Calculated properties

| formula | system | theory | remark | result |
|---|---|---|---|---|
| Mn substituting for Al at the Σ3 (112)[1-10] symmetric tilt grain boundary in CsCl-type NiAl | most stable site, one solute atom per 0.80 nm² | DFT-r2SCAN | - | solute-to-nearest-Ni distance for the Mn solute 2.49 angstrom; solute-to-nearest-Al distance for the Mn solute 2.54 angstrom; atoms-in-molecules (AIM) charge of the Mn solute atom 0.43 e; Hirshfeld spin moment of the Mn solute 3.65 μB; manganese solute atomic volume from Voronoi analysis 12.4 Å3 |
| Mn substituting for Ni at the coincidence interface of NiAl(110) with O-terminated α-quartz SiO2(0001) | most stable site, one solute atom per 1.74 nm², matched at 15:8 surface cells, rotated by 30°, SiO2 strained by 2.9% and 0.8% | DFT-r2SCAN | an idealized interface, with no sites tried inside the SiO2; the partner has distorted | solute-to-nearest-Ni distance for the Mn solute 2.49 angstrom; solute-to-nearest-Al distance for the Mn solute 2.72 angstrom; solute-to-nearest-O distance for the Mn solute 3.14 angstrom; atoms-in-molecules (AIM) charge of the Mn solute atom 0.58 e; Hirshfeld spin moment of the Mn solute 4.08 μB; manganese solute atomic volume from Voronoi analysis 16.7 Å3 |